DFT results

Within HISS, Au at the Hf position (Au(Hf)) in monoclinic hafnia (space group P2_1/c, No. 14) (μ_tot(q = -2) = 1 μB, μ_tot(q = -3) = 0 μB) (remark: it has rearranged away from the named sites; the carrier changes its orbital on the way; one vibration describes it poorly; such barriers missed their lab check, and real ones can be far lower) is found to have a height of the crossing point above the initial-state minimum in the configuration coordinate diagram, electron capture at q = -2 of 0.18 eV and a Marcus-theory energy barrier to electron capture, initial charge -2 of 0.00 eV.
Within HISS, a F interstitial (F(i)) in gallium(III) nitride (μ_tot(q = 0) = 1 μB, μ_tot(q = -1) = 0 μB) (remark: one charge is never the lowest (negative U); such barriers missed their lab check, and real ones can be far lower) is found to have a height of the crossing point above the initial-state minimum in the configuration coordinate diagram, electron capture at q = 0 of 0.39 eV.
A P–H defect pair (P(Si)–H(i)) in β-silicon nitride (space group P6_3/m, No. 176) (spin magnetic moments of 0 and 1 μB in charge states +2 and +1, respectively, metastable in charge state +1) was studied in DFT-HSE06 (remark: one charge is never the lowest (negative U); the pair isn't bound at some charges; from an extrapolated curve; such barriers missed their lab check, and real ones can be far lower), where its height of the crossing point above the initial-state minimum in the configuration coordinate diagram, electron capture at q = +2 equals 0.11 eV, its Marcus-theory energy barrier to electron capture, initial charge +2 equals 0.00 eV and its nonradiative hole capture barrier in the Marcus approximation, charge state +1 before capture equals 1.19 eV.